{"formula": "CHC adsorbed on Ir(211) already carrying 5.5 O adatoms per square nanometre", "case": "slab area 1.09 × 10⁻¹⁴ cm² per cell", "xc": "rev-vdW-DF2", "remark": "this method missed its lab check on clean surfaces", "formation energy (against CH4(g) and H2(g)) [eV]": 1.92, "change in adsorption energy from the clean surface (positive if weaker) [eV]": 0.43}